First-principles data

La2PtAg [P4/mmm, No. 123], lattice fixed to that of Y2PtAg | TM | density of states within about 0.2 eV of the Fermi energy 0.941 states/eV per atom | mean carrier speed at the Fermi energy 4.387 10⁵ m/s
NbRh2Hg [I4/mmm] | PBEsol | density of states within about 0.2 eV of the Fermi energy 0.424 states/eV per atom | mean carrier speed at the Fermi energy 5.644 10⁵ m/s | isotropic shear modulus μ (Hill approximation) 87.25 GPa | Young's modulus E in the Hill approximation 232.1 GPa | C11 287.1 GPa | C12 185.6 GPa
CuIn2 [Fm-3m] | MS2 | density of states within about 0.2 eV of the Fermi energy 0.318 states/eV per atom | mean carrier speed at the Fermi energy 12.93 10⁵ m/s
IrRuCu2Al4 [P3m1, No. 156] | HISS+SOC | density of states within about 0.2 eV of the Fermi energy 0.359 states/eV per atom
In3Sc2Os [P4/mmm, No. 123] | vdW-DF3-opt1 | density of states within about 0.2 eV of the Fermi energy 0.514 states/eV per atom
MoCrN [P4/nmm, No. 129], lattice fixed to that of NbCrN | HSE12s | density of states within about 0.2 eV of the Fermi energy 0.348 states/eV per atom
Mg2La3Ag [P4/mmm, No. 123] | PBEsol+SOC | density of states within about 0.2 eV of the Fermi energy 1.098 states/eV per atom
TiTaWAl [Pmmm, No. 47] | rMS-RPBEl | density of states within about 0.2 eV of the Fermi energy 0.826 states/eV per atom | mean carrier speed at the Fermi energy 3.288 10⁵ m/s